In experiments on AlF3 (phase not stated), the thermal conductivity is 0.31 W/(m K) (cross-plane, 0.194-0.544 um film on sapphire). Boltzmann equation in PET-MAD, on a structure that the potential relaxed and DFT didn't predicts that AlF3 (R-3c) (temperature: 300) has a coherence (tunnelling) conductivity normalised to total κ$_L$ at 300 K (BTE, MLIP force constants) of 2.92 %, a MLIP-BTE ratio of four-phonon to total scattering for heat-conducting modes at T = 300 K of 7.4 %, a MFP below which phonons contribute 50% of κ$_{lat}$ at 300 K (ML potential, BTE) of 12.1 nm, a κ$_{ph}$(300 K) along a from Boltzmann transport with a machine-learned force field of 17.20 W/m·K, a lattice contribution to the thermal conductivity along b at 300 K (Boltzmann transport, ML interatomic potential) of 17.20 W/m·K and a c-axis phonon thermal conductivity κ$_{ph}$ at T = 300 K (Boltzmann transport equation, MLFF) of 24.36 W/m·K.
Boltzmann equation in r2SCAN+U predicts that LuTiO3 (Pnma) (remark: without scattering by spins) has a κ$_L$,max/κ$_L$,min (r2SCAN+U, 300 K) of 1.24, a lattice thermal conductivity κ$_l$ along the lowest-conductivity direction, calculated with r²SCAN+U at 300 K of 4.09 W/m·K and a directionally averaged κ$_L$ at 300 K (BTE, r2SCAN+U) of 4.49 W/m·K.